Simulation summary

Within r²SCAN, an Al-for-Co substitution in fluorite-type CoSi2 (space group Fm-3m) (sublattice concentration 1/8) is found to have a unit-cell parameter a of 5.378 angstrom, a ⟨d⟩ from the doped site to its 8 NNs of 2.496 angstrom and a ΔV/V (per-atom volumes) of 3.672 %.
A N-for-O substitution (next to 1 Mg and 4 Zn) in trigonal Mg2ZnO3 (space group P-3m1) (doped with 4.17% nitrogen) was studied in r²SCAN, where its unit-cell parameter a equals 3.464 angstrom, its c lattice constant equals 12.85 angstrom, its ⟨d⟩ from the doped site to its 5 NNs equals 2.075 angstrom and its ΔV/V (per-atom volumes) equals 0.291 %.